the aqueous Si(CH2SiH3)(OH)2-NHSiH3 + OH⁻ reaction (Si–N cleavage, SiCN cluster model) (associative pathway, 3 additional explicit waters, etchant concentration 1 mol/L) was studied in B3LYP-D4/C-PCM (remark: this method missed its lab check; ωB97M-V's Si-N barriers are far below those from measured etch rates), where its Gibbs free energy increase at 25 °C between the two points that define the ωB97M-V barrier equals 90.1 kJ/mol.